gaseous AlCl2(NEtMe)
functional: PBE0-D3(BJ)
dipole moment: 2.38 D
HOMO energy: -6.84 eV
calculated HOMO-LUMO gap: 6.00 eV
zero-point energy: 300.5 kJ/mol
standard entropy at 298 K: 417 J/(mol K)
harmonic wavenumber of the strongest infrared band: 610 cm-1

gaseous SeH(vinyl), name: hydrido(vinyl)selenium
functional: ωB97M-V without VV10//ωB97X-D3(BJ)
dipole moment: 0.70 D

gaseous Hf(NMe2)2(NEtMe), name: bis(dimethylamido)(ethylmethylamido)hafnium
functional: ωB97M-V without VV10//ωB97X-D3(BJ)
dipole moment: 0.79 D

gaseous NbCl2, name: niobium dichloride
functional: ωB97M-V without VV10//ωB97X-D3(BJ)
dipole moment: 0.76 D